HSE predicts that interstitial C next to an In substitutional in c-Si (charge 0, spin 1/2, about Cs symmetry, nucleus: Si with 1 C at 1.81 Å and 3 Si at 2.33 to 2.39 Å, 1.81 Å from the atom with the most spin) (remark: sensitive to the k-mesh; rough, as it's sensitive to the k-mesh; the isotropic part lacks core polarization) has an isotropic ²⁹Si hyperfine parameter A_iso of 29.2 MHz and a ²⁹Si anisotropic hyperfine parameter b (with A∥ = a + 2b) of 1.07 MHz.
HSE predicts that a N monovacancy next to P on the Si site in beta-Si₃N₄ (charge -1, spin 1/2, on the N site with 3 Si at a mean 1.74 Å, about C1 symmetry, nucleus: Si with 4 N at 1.73 to 1.74 Å, 3.14 Å from the atom with the most spin) (remark: this charge is never the stable one; the isotropic part lacks core polarization) has an isotropic ²⁹Si hyperfine parameter A_iso of -35.0 MHz and a ²⁹Si anisotropic hyperfine parameter b (with A∥ = a + 2b) of -1.86 MHz.
PBEsol on HSE06 geometries predicts that interstitial Co in 4H-SiC (4H polytype, charge +1, spin 1, about C3v symmetry, nucleus: Si with 4 C at 1.88 to 1.90 Å, 3.78 Å from the atom with the most spin, mean of 3 alike) (remark: the isotropic part lacks core polarization) has an isotropic ²⁹Si hyperfine parameter A_iso of -8.31 MHz and a ²⁹Si anisotropic hyperfine parameter b (with A∥ = a + 2b) of -0.80 MHz.
HSE gives interstitial F next to As on the Si site in α-quartz SiO₂ (charge +1, spin 1/2, about C1 symmetry, nucleus: Si with 4 O at 1.60 to 1.65 Å, 2.57 Å from the atom with the most spin) (remark: the isotropic part lacks core polarization) an isotropic ²⁹Si hyperfine parameter A_iso of 13.8 MHz and a ²⁹Si anisotropic hyperfine parameter b (with A∥ = a + 2b) of -0.77 MHz.
PBEsol on HSE06 geometries predicts that Sb on the Si site in sinoite (Si₂N₂O) (charge 0, spin 1/2, about C1 symmetry, nucleus: Si with 1 O at 1.63 Å and 3 N at 1.69 to 1.72 Å, 3.07 Å from the atom with the most spin) (remark: the isotropic part lacks core polarization) has an isotropic ²⁹Si hyperfine parameter A_iso of 6.53 MHz and a ²⁹Si anisotropic hyperfine parameter b (with A∥ = a + 2b) of -0.84 MHz.